Simulation summary

compound; space group; case; measured; theory; remark; result
I6MnNa2Sn; R3; -; -; HISS; -; Debye temperature from elastic constants 132.8 K
AlCuPt2; I4/mmm; -; -; OFR2; -; formation energy -0.71 eV/atom
IrSF; P3m1; at 2 GPa; -; HSE06+D3; -; calculated band-gap energy 2.30 eV
IIrO6Sr; P312; -; -; r2SCAN+rVV10; -; hole effective mass (harmonic mean over directions) 2.592 m_0
InGa3P3Sb; Pm; -; -; MACE-MPA-0 (machine-learned potential); -; Debye temperature from elastic constants 296.1 K
ordered Mg0.25Cd0.5Hg0.25S; Pm; uniaxial [001] strain of +2.4%, laterally clamped; -; DFT-PBEsol; doubtful; total (electronic + ionic) dielectric constant 10.9
Ge3Se2Sn3Te4; C2/m; -; -; DFT-PBEsol; -; compression modulus 51 GPa
dimanganese arsenide (Mn2As); P4/nmm; -; ordered moment = 3.7 μB (Cu2Sb (C38) type, for Mn, 298 K, A site, neutron diffraction); TASK; -; "DOS near EF (about ±0.2 eV) 0.588 states/eV per atom; degree of spin polarisation around EF -40.65 %; maximum spin magnetic moment on a single atom 4.199 Bohr magnetons"
AuCaP2Pd; I-4m2; -; -; PET-OMat-S (machine-learned potential); without LO-TO splitting; ω_max(Γ) 430 cm-1
ordered CdI1.5Cl1.5; C2; ε_biax = +1% in the (001) plane; -; sX-LDA; -; calculated Eg (direct) 3.145 eV
AsLaORu; P4/nmm; -; -; DFT-r2SCAN; -; V/N 18.2 A^3/atom
NbRh3Ti2; P4/mmm; -; -; DFT (LDA); doubtful: it includes the strain energy of another functional's geometry; formation energy -0.63 eV/atom
AsLuO6Sr2; Fm-3m; -; -; MACE-MPA-0 (machine-learned potential); -; formation energy -2.81 eV/atom
CuLi5O4; C2/m; -1.5% biaxial strain in (100), no Poisson relaxation; -; DFT-r2SCAN; without LO-TO splitting; ω_max(Γ) 678 cm-1
Ca4MgS3Te2; Imm2; -; -; DFT-HSE06; doubtful: the cell and its end members may not have kept one structure; alloy formation enthalpy from the Immm parent compounds Ca4MgS5 and Ca4MgTe5 77.45 meV atom⁻¹
AsCdGaS; R3m; -; -; DFT (LDA); -; "C13 45.28 GPa; C33 133.5 GPa; C44 24.87 GPa; ν_VRH 0.317; vL (polycrystal) 4.648 km s⁻¹; transverse elastic wave velocity in the polycrystal 2.407 km s⁻¹"
AgMoPt; I4mm; in the MoRhPt lattice; -; DFT-HSE06; -; "DOS near EF (about ±0.2 eV) 0.417 states/eV per atom; Fermi-surface average of vF 6.582 10⁵ m/s"
hexagonal-diamond Ge; P63/mmc; +2.4% biaxial strain in the (0001) plane; -; DFT-r2SCAN; doubtful; E(ε) − E(0) 12.86 meV atom⁻¹
Ag2CdI4; I-42m; +2.4% biaxial strain in the (100) plane; -; DFT-PBEsol; without LO-TO splitting; ω_max(Γ) 142 cm-1
ClCsK2O; P4/mbm; -; -; v2-sregTM; doubtful; hole effective mass (harmonic mean over directions) 0.868 m_0
ordered MgSe0.25Te0.75; I-42m; ε_biax = +0.8% in the (001) plane; -; GW (G0W0@PBE); -; calculated band-gap energy 3.47 eV
ordered Mg0.5Cd0.5S0.5Se0.5; P3m1; +3% biaxial strain in (0001), no Poisson relaxation; -; DFT (LDA); -; "E(ε) − E(0) 17.11 meV atom⁻¹; average of the two in-plane principal stresses (tension taken as positive) 3.394 GPa"
TaVPt2Al2; P-4m2; -; -; MACE-MPA-0 (machine-learned potential); without LO-TO splitting; ω_max(Γ) 271 cm-1
MgTiN2; I41/amd; -; -; DFT-HSE06; -; V/N 9.6 A^3/atom